Computed values

Crystal & System & Theory & Remark & Transition-state energy relative to the gas-phase reactant [eV] \\
\hline
dissociation of adsorbed TaCl$_{5}$ into adsorbed TaCl$_{4}$ and Cl on the I-covered, Al-terminated Al$_{3}$Ta(110) surface (4.3 I nm⁻²) & 1.4 nm² cell & rev-vdW-DF2 & this method missed its lab check on clean surfaces' barriers; any barrier to entering the layer is left out & -0.19 \\
dissociation of adsorbed SiCl$_{4}$ into SiCl$_{3}$* and Cl* on Si-terminated Mo$_{3}$Si(110) bearing 3.7 PF$_{3}$ per nm² & 1.35 nm² cell & RPBE//rev-vdW-DF2 & a lower path may have been missed; DFT didn't follow the whole path & 2.05 \\
elementary step Al(N(CH$_{3}$)$_{2}$)2(Me-amd)* → Al(N(CH$_{3}$)$_{2}$)2* + Me-amd* on the mixed Al/Ru termination of RuAl(110) & Me-amd: N,N'-dimethylacetamidinate & RPBE//rev-vdW-DF2 & - & 0.15 \\
H$_{2}$O$_{2}$(ads) → OOH(ads) + H(ads) on Ir(111) at a CH$_{2}$CHCH$_{2}$ precoverage of 2.9 nm⁻² & 1.03 nm² cell & r2SCAN+rVV10//rev-vdW-DF2 & the same calculation in rev-vdW-DF2 missed its lab check on clean surfaces' barriers; any barrier to entering the layer is left out & -0.24 \\